1. AuSc6S4 in Cmcm, No. 63: r2SCAN minimum Sc–S interatomic distance 2.54 Å, minimum Au–Sc interatomic distance 2.80 Å
2. SRO (SrRuO3) in P63/mmc, No. 194: r2SCAN minimum Ru–O interatomic distance 1.96 Å, minimum Sr–O interatomic distance 2.79 Å
3. Sr2Mg6Ge3 in P-62m: r2SCAN minimum Mg–Ge interatomic distance 2.67 Å, minimum Sr–Mg interatomic distance 3.44 Å
4. CuAg4 in C2/m, No. 12: r2SCAN nearest-neighbour Cu–Cu distance 2.46 Å, minimum Cu–Ag interatomic distance 2.67 Å, nearest-neighbour Ag–Ag distance 2.88 Å
5. RbCN3O6 in P21/c, No. 14: r2SCAN minimum N–O interatomic distance 1.23 Å, minimum C–N interatomic distance 1.39 Å, minimum Rb–O interatomic distance 2.92 Å
6. V2CrFe in Fm-3m: r2SCAN minimum V–Cr interatomic distance 2.55 Å, minimum V–Fe interatomic distance 2.55 Å
7. Ba2AgZn3 in Cm, No. 8: r2SCAN nearest-neighbour Zn–Zn distance 2.73 Å, minimum Ag–Zn interatomic distance 2.86 Å, minimum Ba–Zn interatomic distance 3.33 Å, minimum Ba–Ag interatomic distance 3.34 Å
8. Li2AgPuCl6 in R3, No. 146: r²SCAN+U minimum Li–Cl interatomic distance 2.48 Å, minimum Ag–Cl interatomic distance 2.66 Å, minimum Pu–Cl interatomic distance 2.72 Å
9. Sc8AsP3Te4 in R-3m, No. 166: r2SCAN minimum Sc–P interatomic distance 2.64 Å, minimum Sc–As interatomic distance 2.69 Å, minimum Sc–Te interatomic distance 2.95 Å
10. Ba2EuNbO6 in C2/c, No. 15: r2SCAN minimum Nb–O interatomic distance 2.00 Å, minimum Eu–O interatomic distance 2.29 Å, minimum Ba–O interatomic distance 2.73 Å
11. Zr5CuBi3 in P63/mcm: r2SCAN minimum Zr–Cu interatomic distance 2.70 Å, nearest-neighbour Zr–Zr distance 2.95 Å, minimum Zr–Bi interatomic distance 2.99 Å
12. LuIrSn in P-62m, No. 189: r2SCAN minimum Ir–Sn interatomic distance 2.73 Å, minimum Lu–Ir interatomic distance 2.96 Å